Calculated properties

Within r2SCAN meta-GGA, polar orthorhombic (Pca21) Hf0.5Zr0.5O2 with Al on 3.12% of the cation sites, Gd on 3.12% of the cation sites and compensating vacancies on 1.56% of the O sites (stress-free, one quasi-random Hf15Zr15AlGdO63 cell, single domain, axis 1 the long one and 3 along the polarization as counted from fluorite) (remark: not checked against measurements) is found to have an elastic tensor component C11 of 324 GPa, an elastic tensor component C22 of 385 GPa, an elastic tensor component C33 of 386 GPa, an elastic tensor component C23 of 128 GPa, an elastic tensor component C13 of 97 GPa and an elastic tensor component C12 of 128 GPa.
Within RPBE//r2SCAN+rVV10, the etch step *Al + *OH + HI(g) → *Al-I + H2O(g) (HI turning OH into H2O) on hydroxylated α-Al2O3(0001), with 5.1 terminal OH and 5.1 bridging OH per nm² (1.37 nm² cell) (remark: not checked against measurements; a higher saddle may lie on the way; the saddle covers only a later part of the step; the saddle covers only part of the step; the saddle may be that of another motion) is found to have a reverse activation energy relative to the adsorbed products of 0.15 eV.
The reaction H2(g) + Cl* → H* + HCl(g) (exchange with a surface group; the molecule's H atom bonds to the surface group's Cl atom, and the rest of the molecule stays on the surface) at a surface In atom on otherwise clean InN(10-10) surface (co-adsorbed H on an adjacent N, slab supercell with 1.61 nm² surface area per side) was studied in r2SCAN+rVV10 (remark: the saddle may be that of another motion), where its Bader atomic charge Q(In) of the reacting atom in the transition-state structure equals 1.47 e and its Bader atomic charge Q(Cl) of the reacting atom in the transition-state structure equals -0.40 e.
A recoiling Si atom in SiGe (F-43m) (bonded to 4 Ge, 144-atom cell at 0 K, kicked along [-1 0.15 0.55], 46° from pointing at a bonded neighbour, on a line that passes 1.1 Å from the Ge atom 4.5 Å ahead, one trajectory after a recoil of 29.7 eV) was studied in r2SCAN molecular dynamics, where its recoil atom kinetic energy after 37.41 fs equals 6.24 eV, its recoil atom kinetic energy after 56.52 fs equals 2.17 eV, its recoil atom kinetic energy after 82.46 fs equals 0.44 eV, its recoil atom kinetic energy after 125.42 fs equals 0.24 eV, its recoil atom kinetic energy after 185.04 fs equals 0.59 eV and its recoil atom kinetic energy after 279.22 fs equals 0.36 eV.
Within r2SCAN ΔSCF on HSE06 geometries, an O atom (bonded to 1 Si at 1.56 Å and 1 Al at 1.73 Å with an angle of 163°; 3.3 Å from the defect's centre; 2.7 Å into the amorphous Al2SiO5 from the interface at the Ga face (0001) of GaN) at a Ga dangling bond (backed by three N) with added F (charge 0; 0.2 Å into the GaN from the interface at the Ga face (0001) of GaN) in a stack of Al2SiO5 on (0001) GaN (remark: atoms' shifts narrowly missed their lab check; one small model of the interface) is found to have a ΔBE(O 1s) vs. the interior mean of defect-free amorphous Al2SiO5 of -0.74 eV.
Within rev-vdW-DF2, Ni(tmeda)Cl2 adsorbed on Al/Ni-terminated NiAl(110) precovered with 21.9 Ni per nm² (1.64 nm² cell, tmeda: tetramethylethylenediamine) (remark: the program warned about an electronic state; an adsorbed state may be short-lived) is found to have a nearest-neighbour distance from adsorbate Ni to surface Ni of 2.70 Å, a closest Cl(ads)–Ni(surf) contact of 2.17 Å, a longest intra-adsorbate Ni-N bond length of 2.08 Å, a longest intra-adsorbate C-N bond length of 1.49 Å, a C-C bond length of the adsorbed species of 1.51 Å and a longest intra-adsorbate Ni-Cl bond length of 2.27 Å.
A recoiling Mo atom in MoS2 (2H polytype, bonded to 6 S, 150-atom cell at 0 K, at r2SCAN+rVV10's lattice, kicked along [-1 0.52 0.48 0.11], 36° from pointing at a bonded neighbour, on a line that passes 0.9 Å from the Mo atom 3.0 Å ahead, one trajectory after a recoil of 32.6 eV) was studied in r2SCAN molecular dynamics, where its excess potential energy over the defect-free crystal at t = 6.96 fs equals 3.84 eV, its excess potential energy over the defect-free crystal at t = 9.97 fs equals 7.04 eV, its excess potential energy over the defect-free crystal at t = 14.95 fs equals 10.61 eV, its excess potential energy over the defect-free crystal at t = 20.73 fs equals 12.20 eV, its excess potential energy over the defect-free crystal at t = 31.53 fs equals 15.38 eV and its excess potential energy over the defect-free crystal at t = 46.99 fs equals 18.12 eV.
Within r2SCAN-D4/SMD//B3LYP-D4, the reaction of H3O⁺(aq) with the MoO3 model cluster MoO2(OH)-OMoO2OH that hydrolyzes the Mo–O bond (4 additional explicit water molecules, 1 M etchant, hydrolysis) (remark: this method missed its lab check; includes the metal's uptake of water; the metal may hold too few waters; forms with a further bridge, which can be much lower, were left out) is found to have a complexation free energy at 25 °C (reactant complex minus separated reactants) of 13.6 kJ/mol, an activation free energy ΔG‡ for breaking the Mo-O bond at 25 °C (referenced to infinitely separated reactants) of 48.4 kJ/mol and a free energy of the product complex with respect to the isolated reactants at 25 °C of 26.8 kJ/mol.
Within r2SCAN+rVV10//rev-vdW-DF2, the deposition of MoSi2(s) from MoI4(g) and 12 SiHCl3(g), releasing 6 SiCl4(g), 4 SiCl3I(g) and 6 H2(g) (remark: this method missed its lab check, putting depositions too far uphill) is found to have an electronic energy change of the reaction, ΔE of -2.55 eV, a Gibbs free energy of reaction at 200 °C and 1 bar partial pressure of each gas of -3.45 eV, a Gibbs free energy of reaction at 300 °C and 1 bar partial pressure of each gas of -3.59 eV and a Gibbs free energy of reaction at 400 °C and 1 bar partial pressure of each gas of -3.73 eV.
Substitutional Ga on the Nb site at the 1/2⟨111⟩ screw dislocation in Nb (#229) (b = 1/2⟨111⟩, ξ ∥ ⟨111⟩, defect repeated periodically every 8.5 Å along the line) was studied in RPBE on PBEsol geometries (remark: the same calculation in r2SCAN missed its lab check in other metals), where its defect–dislocation interaction energy, with attraction counted as positive equals 0.13 eV.
Within RPBE on r2SCAN geometries, Si-site Ca (CaSi) in Ti5Si3 (#193) (chemical-potential range limited by precipitation of the pure elements or by vacancies forming spontaneously, without other compounds as competing phases) (remark: not checked against measurements) is found to have a heat of solution of bulk calcium at the Ti-rich limit of 4.03 eV and a heat of solution of bulk calcium at the Si-rich limit of 6.03 eV.
Within optB88-vdW//rev-vdW-DF2, Hf(CH3O)(MeCp)2N adsorbed on Hf/N-terminated HfN(100) (remark: the same calculation in rev-vdW-DF2 missed its lab check) is found to have an E_form (ref. Hf(s), CH4(g), H2O(g), NH3(g), H2(g)) of 7.19 eV.
The band of the bend of OH bonded to Si (mixed with the Si-O stretch of OH bonded to Si; motion of the slab's own bonds; the higher in wavenumber of 2 such; one mode per cell) at the reacting site after the step O-HfCl3* + H2O2 → O-HfCl2(OOH)* + HCl (earlier: HfCl4 binds at O-H and loses Cl as HCl) on Q³ α-cristobalite SiO2(101) surface (4.9 SiOH nm⁻²) (simulation cell of 1.6 nm²) was studied in DFT (PBEsol) (remark: not checked against measurements; the product may have lower forms; rough, from few k-points), where its IR band intensity per simulation cell (sum over both field directions parallel to the surface) equals 34 km/mol.
Within r2SCAN+rVV10//rev-vdW-DF2, CHC adsorbed on Al/Ir-terminated IrAl(110) precovered with 15.6 Al per nm² (1.02 nm² cell) (remark: the same calculation in rev-vdW-DF2 missed its lab check on clean surfaces) is found to have an E_form using CH4 gas and H2 gas as references of 3.59 eV and a change in adsorption energy relative to the clean surface (positive = weaker binding) of 0.57 eV.
the surface step Al(C2H5)2* + CuI* → Al(C2H5)2I* + Cu* on the Al/Cu-terminated (101) surface of θ-CuAl2 was studied in harmonic transition-state theory on optB88-vdW//rev-vdW-DF2 (remark: the same calculation in rev-vdW-DF2 missed its lab check on barriers; a bond is so stretched that an adsorbate may be little more than its pieces), where its log10 of the site-normalized backward rate constant in s⁻¹ at unit coverages, 300 °C equals 9.3.
Within TASK, interstitial H near the interface of ZrO2/SiO2 on Si(001) (0.3 Å into the amorphous SiO2 from interface 4, the lower (001) face of Si against SiO2, bonded to 1 O at charge +1, bonded to 1 Si at charge -1) (remark: one site in one model; a metastable level in HSE06; its depth differs with its charge; the same calculation in HSE06 missed its lab check) is found to have a thermodynamic transition level ε(+1/0) relative to the Si valence band maximum of 0.79 eV.
a shorted capacitor of wurtzite Al0.67Sc0.33N (0001) between Pt(111) electrodes (8 cation planes thick, ordered alloy with zigzag chains of the rarer cation, fcc Pt strained to fit the film, abrupt single-domain model, polarized from bottom to top, with one added H atom in the layer of cation plane 3 from the bottom, one per 55 Å², neutral cell) was studied in LDA on r2SCAN+rVV10 geometries (remark: not checked against measurements), where its uncorrected formation energy of the extra H referenced to H2 at 0 K equals 0.23 eV.
In-substituted BaZrO3 perovskite (2 In replacing Zr, 1 O vacancy, 8-f.u. cell) (lowest-energy configuration found, zero stress, Pmm2, pseudocubic axes a ≤ b ≤ c) was studied in DFT-LDA (remark: the same calculation in r2SCAN+rVV10 missed its lab check; the cell is polar, so this may be a frozen ferroelectric's response), where its soft-mode frequency along the a axis equals 117 1/cm, its wavenumber of the soft transverse optical phonon polarised along b equals 100 1/cm, its frequency of the c-polarised soft phonon equals 107 1/cm, its relative contribution of the soft mode to the lattice dielectric constant along a equals 0.22, its b-axis soft-mode contribution normalized to the b-axis ionic dielectric constant equals 0.28 and its fractional soft-mode contribution to ε_ion along c equals 0.13.
Within r2SCAN meta-GGA, an O atom (bonded to 2 In and 1 Ga; to 2 In and 2 Ga without the defect; 3.59 Å from the defect) at interstitial H (charge -1; as a hydroxyl; nearest metals Ga at 2.4 Å, In at 2.6 Å, In at 2.7 Å, In at 2.8 Å and In at 2.9 Å) in indium gallium oxide (amorphous, 3 In per 1 Ga) (remark: such values missed their lab check; a learned potential made the glass; metals trap two of the electrons, and in HSE06 such forms are almost never as stable as charge +1; includes a lasting rearrangement of the glass) is found to have a NQCC C_Q for ¹⁷O of 3.81 MHz and an EFG asymmetry parameter η of 0.74.
the gas-phase reaction CoF2 + H2 → CoHF + HF was studied in CCSD(T)//PBE0-D3(BJ) (remark: not checked against measurements; the saddle lies below the separated products; the program warned about an electronic state; oxidative addition wasn't searched), where its enthalpy of activation at 298 K (one step, relative to separated reactants) equals 94.9 kJ/mol.
Within PBEsol on r2SCAN geometries, Pt migration by the vacancy mechanism in VN (P-6m2) (on V's site, paired with a vacancy of V) (remark: the same calculation in r2SCAN missed its lab check; a structure wasn't relaxed in its final electronic state) is found to have an activation energy of diffusion at a fixed vacancy concentration of 2.24 eV.
the reaction [Co(C2H7NO)(H2O)4]³⁺ + C2H7NO ⇌ [Co(C2H7NO)2(H2O)2]³⁺ + 2 H2O in aqueous solution (ligand, in any protonation state: ethanolamine) was studied in ωB97M-V/SMD//B3LYP-D4 with 12 explicit outer waters plus a DLPNO-CCSD(T) correction found without them (remark: the same calculation in ωB97M-V/SMD missed its lab check; the method's mean absolute error on like measurements is 2.3 log units), where its common logarithm of the equilibrium binding constant at 25 °C equals 13.9.
Within transition-state theory on r2SCAN+rVV10, the reaction O-BCl2* + H2O → O-BCl(OH)* + HCl (co-reactant's ligand exchange; following O-H* + BCl3 → O-BCl2* + HCl; the grafted B is bonded to two O of the surface) on hydroxylated m-HfO2(-111) surface with 2.3 nm⁻² terminal and 2.3 nm⁻² bridging OH (simulation cell of area 1.31 nm²) (remark: this method missed its lab check on barriers; the barrier may be largely the molecule's release from another site; the reference surface relaxed to a lower form) is found to have a log10 of the number of barrier crossings per second per free site from the gas at 1 Torr and 300 °C of -1.1, a log10 of the number of barrier crossings per second per free site from the gas at 1 Torr and 400 °C of -0.4, a log10(k/s⁻¹) from the adsorbed state at 100 °C of -9.0, a log10(k/s⁻¹) from the adsorbed state at 200 °C of -4.2, a log10(k/s⁻¹) from the adsorbed state at 300 °C of -1.0 and a log10(k/s⁻¹) from the adsorbed state at 400 °C of 1.2.
Al-site Fe (FeAl) in wurtzite AlN (#186) (charge -1, spin 2, about Cs symmetry, nucleus: N with 3 Al at 1.84 Å and 1 Fe at 2.08 Å, 2.08 Å from the atom with the most spin) was studied in HSE06 hybrid DFT, where its local p-channel spin population (PAW-sphere projection) equals 0.024 electrons.
the gas-phase ligand-exchange reaction Ti(CH3)Cl3 + SiH2I2 → TiCl3I + SiH2ICH3 was studied in PBE0-D3(BJ)//ωB97X-D3(BJ) (remark: not checked against measurements), where its reaction enthalpy ΔHr (298 K) equals -75.0 kJ/mol.
Within rev-vdW-DF2, the transition-state structure for H diffusing into TiSi(210) (Si/Ti termination) (axes b < c < a, the most weakly bound atom of an adsorbed layer of 10.3 H atoms/nm² (10 per cell), with the others left on the surface, between its most stable site up to 2.15 Å deep and that 2.15 to 4.3 Å deep) (remark: the saddle leads to a state with another adatom moved) is found to have a height h of H above the top atoms of the bare surface of -2.81 Å, a nearest-neighbor H–Si distance of 1.72 Å, a nearest-neighbor H–Ti distance of 1.72 Å, a minimum separation between this H and the remaining H adatoms of 3.66 Å and a Bader net atomic charge Q(H) of -0.66 e.
the gas-phase reaction HfCp2Cl2 + cyclo[OSiH2OSiH2OSiH2] → Hf(OSiH2OSiH2OSiH2(cyclo[CHCHCHCHCH]))CpCl2 (second reactant: a molecular model of a siloxane ring of three Si; surface modeled: silica) was studied in transition-state theory with Eckart tunneling on ωB97M-V//ωB97X-D3(BJ) (remark: not checked against measurements; another of the model's groups binds in the highest saddle, which may lie too low), where its log10 P_rxn (per collision, T = 100 °C, high-pressure limit) equals -28.1, its log10 P_rxn (per collision, T = 200 °C, high-pressure limit) equals -23.6, its log10 P_rxn (per collision, T = 300 °C, high-pressure limit) equals -20.6 and its log10 P_rxn (per collision, T = 400 °C, high-pressure limit) equals -18.5.
gaseous Al(PH3) (name: (phosphine)aluminium) was studied in G0W0@ωB97X-D3(BJ)//ωB97X-D3(BJ) (remark: not checked against measurements), where its negative of the energy of occupied level 7 relative to vacuum, counted from the highest, degenerate levels grouped equals 14.6 eV and its negative of the energy of occupied level 8 relative to vacuum, counted from the highest, degenerate levels grouped equals 21.5 eV.
Within PBEsol ΔSCF on r2SCAN geometries, the vacancy-Y pair (VO–YGe) in alpha-quartz GeO2 (#152) (charge +1, atom: O with 1 Ge at 1.71 Å and 1 Y at 2.07 Å, 2.1 Å from the defect) (remark: such values missed their lab check) is found to have a binding-energy shift of the O 1s photoemission peak from its position in the defect-free material of -1.00 eV.
one substitutional Al at a first-layer N site on TiN(100) (structural relaxation displaces aluminum from the site) was studied in BEEF-vdW on rescaled rev-vdW-DF2 geometries (remark: the same calculation in rev-vdW-DF2 missed its lab check on pure metals; reference state: run without spin, though it may be magnetic), where its ΔE_seg (this site minus the equivalent site at 4.3 Å depth) equals -4.98 eV.
Within r2SCAN+rVV10, a polar Pca2_1 HfO2(001) slab between the (110) faces of two tungsten electrodes shorted together (8 cation planes thick, bcc W strained to fit the film, abrupt single-domain model, polarization counted from cubic fluorite, with 1 O removed for each outermost cation at its top interface, polarized toward the top interface) (remark: not checked against measurements) is found to have a Δ(E_CBM − EF) at the top interface relative to the stoichiometric termination of -1.68 eV.
Within r2SCAN+rVV10, an unsupported 2-cation-layer slab model of the rutile (P42/mnm) SnO2 (110) surface (unpassivated) (remark: not checked against measurements) is found to have a separation of cation layers 1 and 2 (layer 1 outermost, mean of the two faces) of 3.447 Å.